Al2O3 on SiO2/Si(001), O atom (bonded to 2 Si at 1.63 to 1.65 Å with an angle of 150°; 1.7 Å from the defect's centre; 0.1 Å into the amorphous SiO2 from the Si/SiO2 interface at the channel's lower face) at a Si dangling bond (backed by two Si and one O) (charge 0; spin moment 1 μB; 0.5 Å into the Si from the Si/SiO2 interface at the channel's lower face) in a stack; r2SCAN ΔSCF on HSE06 geometries (remark: atoms' shifts narrowly missed their lab check; one small model of the interface; the mean of any spin-split line); O 1s core-level shift relative to the same atom in the defect-free structure: -0.07 eV
baddeleyite-type HfO2, Au_i defect, charge +1, atom: O with 1 Au at 2.07 Å and 3 Hf at 2.15 to 2.22 Å, 2.1 Å from the defect; HSE06 ΔSCF on r2SCAN geometries (remark: such values missed their lab check); O 1s core-level shift relative to the same site in the perfect crystal: 0.75 eV; O 1s core-level shift with respect to the site-averaged pristine bulk value: 0.50 eV
InGaZnO4 (P2/m), Al on Ga's site next to interstitial H, Ga and Zn ordered in rows, charge +1, atom: O with 1 H at 0.97 Å, 1 Al at 1.86 Å and 2 Zn at 2.11 to 2.12 Å, 1.0 Å from the defect; HSE06 ΔSCF on r2SCAN geometries (remark: such values missed their lab check); O 1s core-level shift relative to the same site in the perfect crystal: 2.41 eV; O 1s core-level shift with respect to the site-averaged pristine bulk value: 2.47 eV
SiO2 on Si(001) (model 2), O atom (bonded to 2 Si at 1.61 to 1.62 Å with an angle of 133°; 2.2 Å from the defect's centre; 5.2 Å into the amorphous SiO2 from the interface) at an O vacancy (charge 0; 3.9 Å into the amorphous SiO2 from the interface) in a stack; PBEsol ΔSCF on HSE06 geometries (remark: atoms' shifts narrowly missed their lab check; one small model of the interface); O 1s binding energy shift relative to the average inside the defect-free amorphous SiO2: -0.24 eV; ΔE_init(O 1s) relative to the mean binding energy inside defect-free a-SiO2: -0.18 eV; final-state shift ΔEFS(O 1s) vs. the mean line inside a-SiO2 without the defect: -0.06 eV
a-InGaZnO (In:Ga:Zn = 2:2:1), O atom (of a hydroxyl; neighbours Zn at 1.99 Å (which has 4 O), In at 2.17 Å (5 O), In at 2.59 Å (6 O); H at 1.010 Å; 1.01 Å from the defect) at interstitial H (charge +1; as a hydroxyl; nearest metals Zn at 2.4 Å, In at 2.6 Å, In at 2.7 Å, Zn at 2.8 Å and Ga at 2.9 Å); r2SCAN ΔSCF (remark: a learned potential made the glass; without the cell's charged background, about 0.2 eV higher per unit of positive charge); O 1s core-level binding energy shift relative to the O average in the defect-free film: 0.83 eV
Al2O3 on the Ga-terminated (001) face of GaAs, O atom (bonded to 1 Ga at 1.85 Å and 2 Al at 1.88 to 1.92 Å; 1.1 Å into the amorphous Al2O3 from the interface) in a stack; r2SCAN ΔSCF on HSE06 geometries (remark: atoms' shifts narrowly missed their lab check; one small model of the interface); EB − ⟨EB⟩ for O 1s (average taken inside the amorphous Al2O3): -1.10 eV
bare Ru(0001) surface, O atom (bonded to C and Al, and to Ru of the surface) of intact adsorbed AlMe2(OiPr), surface coverage 0.99 nm⁻²; PBEsol ΔSCF on r2SCAN+rVV10 geometries (remark: not checked against measurements; at best metastable, as a reacted form is lower); core-level O 1s binding-energy shift (relative to O bonded to C and Al in gaseous AlMe2(OiPr), after adding the adsorbate-free surface's work function): -0.24 eV
a-InGaZnO (In:Ga:Zn = 3:1:1), O atom (of a hydroxyl; neighbours Ga at 2.15 Å (which has 5 O), In at 2.16 Å (5 O); H at 0.967 Å; 0.97 Å from the defect) at interstitial H (charge +1; as a hydroxyl; nearest metals Ga at 2.6 Å, In at 2.6 Å, In at 2.6 Å, In at 3.0 Å and Zn at 3.2 Å); HSE06 ΔSCF on r2SCAN geometries (remark: a learned potential made the glass; without the cell's charged background, about 0.2 eV higher per unit of positive charge); O 1s core-level binding energy shift relative to the O average in the defect-free film: 1.99 eV
a-HfO2-coated a-Al2O3, O atom (bonded to 1 Al at 1.82 Å and 2 Hf at 2.07 to 2.17 Å; 1.6 Å from the defect's centre; 1.3 Å into the amorphous HfO2 from the interface) at an O vacancy (charge +1; spin moment 1 μB; 1.7 Å into the amorphous HfO2 from the interface) in a stack; PBEsol ΔSCF on HSE06 geometries (remark: atoms' shifts narrowly missed their lab check; one small model of the interface; the mean of any spin-split line; includes a wider rearrangement of the stack; the carrier is trapped on other atoms nearby); O 1s core-level shift relative to the same atom in the defect-free structure: -0.20 eV
a-InGaZnO (In:Ga:Zn = 1:1:4), O atom (of a hydroxyl; neighbours Ga at 1.92 Å (which has 4 O), Zn at 2.09 Å (4 O), Zn at 2.14 Å (4 O); H at 1.004 Å; 1.0 Å from the defect) at interstitial H (charge +1; as a hydroxyl; nearest metals Ga at 2.5 Å, Zn at 2.5 Å, Zn at 2.5 Å, Zn at 2.6 Å and Zn at 2.9 Å); LAK ΔSCF on r2SCAN geometries (remark: a learned potential made the glass; without the cell's charged background, about 0.2 eV higher per unit of positive charge); O 1s core-level binding energy shift relative to the O average in the defect-free film: 2.21 eV
orthorhombic-phase (100) HfO2 on top of a-SiO2, O atom (bonded to 2 Si at 1.62 Å with an angle of 121°; 6.2 Å into the amorphous SiO2 from the interface) in a stack; HSE06 ΔSCF (remark: atoms' shifts narrowly missed their lab check; one small model of the interface; includes this model's interface dipole); O 1s BE shift (vs. mean line inside orthorhombic HfO2): 1.69 eV
non-crystalline In-Ga oxide of metal composition In:Ga = 3:1, O atom (neighbours In at 2.12 Å (which has 5 O), In at 2.15 Å (6 O), In at 2.31 Å (5 O), In at 2.33 Å (5 O); 2.76 Å from the defect) at an O vacancy holding one H (charge +1; as H on metal; the missing O was bonded to 3 In and 1 Ga; nearest metals In at 2.0 Å, In at 2.2 Å, In at 2.3 Å, Ga at 2.9 Å and In at 3.7 Å); r2SCAN ΔSCF (remark: not checked against measurements; a learned potential made the glass; without the cell's charged background, about 0.2 eV higher per unit of positive charge); O 1s core-level binding energy shift relative to the O average in the defect-free film: -0.11 eV
amorphous Al2O3 on amorphous InGa3Zn2O8, O atom (bonded to 2 Ga at 1.88 to 2.13 Å, 1 Al at 1.94 Å and 1 In at 2.42 Å; 2.8 Å from the defect's centre; 0.2 Å into the amorphous InGa3Zn2O8 from the interface) at an O vacancy with added Cl (charge +1; 0.8 Å into the amorphous InGa3Zn2O8 from the interface) in a stack; HSE06 ΔSCF (remark: atoms' shifts narrowly missed their lab check; one small model of the interface); O 1s core-level shift relative to the same atom in the defect-free structure: 0.56 eV
Al2O3 on the In-terminated (001) face of InP, O atom (bonded to 1 Al at 1.77 Å and 2 In at 2.07 to 2.10 Å; 0.3 Å into the InP from the interface) in a stack; r2SCAN ΔSCF on HSE06 geometries (remark: atoms' shifts narrowly missed their lab check; one small model of the interface; includes this model's interface dipole); EB − ⟨EB⟩ for O 1s (average taken inside the amorphous Al2O3): -1.31 eV
a-InGaZnO (In:Ga:Zn = 1:3:2), O atom (of a hydroxyl; neighbours Zn at 2.04 Å (which has 4 O), In at 2.13 Å (5 O), Zn at 2.36 Å (5 O); H at 0.971 Å; 0.97 Å from the defect) at interstitial H (charge +1; as a hydroxyl; nearest metals Zn at 2.4 Å, Zn at 2.5 Å, In at 2.6 Å, Zn at 2.7 Å and Zn at 3.0 Å); LAK ΔSCF on r2SCAN geometries (remark: a learned potential made the glass; without the cell's charged background, about 0.2 eV higher per unit of positive charge); O 1s core-level binding energy shift relative to the O average in the defect-free film: 1.37 eV
OH/H-terminated Si(100)-(2×1) (one of each per dimer, all OH on the same side of the dimer row), O atom (in CH2O2; bonded to C, and to Si of the surface) of reacted HCOOH (inserted into a surface Si-Si bond), surface coverage 0.85 nm⁻²; r2SCAN ΔSCF on r2SCAN+rVV10 geometries (remark: not checked against measurements; other products may be lower); O 1s binding energy shift relative to O bonded to C in gas-phase HCOOH: -2.62 eV; O 1s initial-state shift vs. C-bound O in HCOOH(g): 0.20 eV; core-hole screening part of the O 1s CLS relative to O bonded to C in an isolated HCOOH molecule: -2.82 eV
hydroxylated m-ZrO2(-111) at a bridging OH coverage of 4.5 nm⁻², O atom (in C7H12HfNO; bonded to H and Hf, and to Zr of the surface; accepting an H bond from O) of the adsorbed product of the step O-Hf(C5H5)(NMe2)2* + H2O → O-Hf(C5H5)(NMe2)(OH)* + HNMe2 (earlier: HfCp(NMe2)3 binds at O-H and loses NMe2 as HNMe2), surface coverage 0.75 nm⁻²; HSE06 ΔSCF on r2SCAN+rVV10 geometries (remark: not checked against measurements; the product may have lower forms); O 1s BE shift from O with 2 bonded H neighbors in H2O vapor: -3.18 eV
a-InGaZnO (In:Ga:Zn = 5:1:6), O atom (of a hydroxyl; neighbours In at 2.10 Å (which has 4 O), In at 2.26 Å (6 O); H at 0.979 Å; 0.98 Å from the defect) at interstitial H (charge +1; as a hydroxyl; nearest metals Zn at 2.5 Å, Zn at 2.6 Å, In at 2.6 Å, In at 2.6 Å and In at 2.8 Å); LAK ΔSCF on r2SCAN geometries (remark: a learned potential made the glass; without the cell's charged background, about 0.2 eV higher per unit of positive charge); O 1s core-level binding energy shift relative to the O average in the defect-free film: 2.01 eV
Al2O3 on cation-terminated In0.5Ga0.5As(001), O atom (bonded to 3 Al at 1.75 to 1.87 Å; 1.4 Å into the amorphous Al2O3 from the interface) in a stack; r2SCAN ΔSCF on HSE06 geometries (remark: atoms' shifts narrowly missed their lab check; one small model of the interface; the alloy is an ordered stand-in); EB − ⟨EB⟩ for O 1s (average taken inside the amorphous Al2O3): -0.71 eV
Si2N2O (Cmc2_1), Sb_Si defect, charge +1, atom: O with 1 Si at 1.66 Å and 1 Sb at 1.87 Å, 1.9 Å from the defect; HSE06 ΔSCF on r2SCAN geometries (remark: such values missed their lab check); ΔEB(O 1s) relative to the perfect crystal: 0.97 eV
4H-SiC substrate with its polar faces covered by nitrided SiO2, O atom (bonded to 2 Si at 1.58 to 1.71 Å with an angle of 131°; 2.6 Å from the defect's centre; 0.9 Å into the amorphous SiO2 from the interface at the Si face (0001) of 4H-SiC) at an O vacancy (charge +2; 0.9 Å into the amorphous SiO2 from the interface at the Si face (0001) of 4H-SiC) in a stack; HSE06 ΔSCF (remark: atoms' shifts narrowly missed their lab check; one small model of the interface); O 1s core-level shift relative to the same atom in the defect-free structure: 2.19 eV
a-InGaZnO (In:Ga:Zn = 2:3:1), O atom (neighbours Ga at 1.83 Å (which has 4 O), Zn at 1.95 Å (4 O), Zn at 1.98 Å (4 O); 2.85 Å from the defect) at an O vacancy holding one H (charge -1; as H on metal; the missing O was bonded to 1 In, 2 Ga and 1 Zn; nearest metals Zn at 1.5 Å, Ga at 1.8 Å, Ga at 2.1 Å, Zn at 2.6 Å and In at 3.6 Å); LAK ΔSCF on r2SCAN geometries (remark: not checked against measurements; a learned potential made the glass; metals trap two of the electrons, and in HSE06 such forms are almost never as stable as charge +1; without the cell's charged background, about 0.2 eV higher per unit of positive charge); O 1s core-level binding energy shift relative to the O average in the defect-free film: -0.42 eV
β-phase Ga2O3(-201) with an amorphous SiO2 overlayer, O atom (bonded to 4 Ga at 1.88 to 2.13 Å; 6.1 Å into the β-Ga2O3 from the interface) in a stack; HSE06 ΔSCF (remark: atoms' shifts narrowly missed their lab check; one small model of the interface); O 1s core-level shift relative to the mean binding energy inside the β-Ga2O3: 0.14 eV
bare TiN (100) substrate, O atom (bonded to C, and to Ti of the surface; O-C 1.17 Å, O-surface Ti 2.50 Å) of intact adsorbed tricarbonyl(2,3-dimethylbutadiene)ruthenium, surface coverage 0.86 nm⁻²; PBEsol ΔSCF on r2SCAN+rVV10 geometries (remark: not checked against measurements); O 1s binding energy plus the adsorbate-free surface's work function, minus the 1s binding energy of O bonded to C in gas-phase Ru(dmbd)(CO)3: -2.89 eV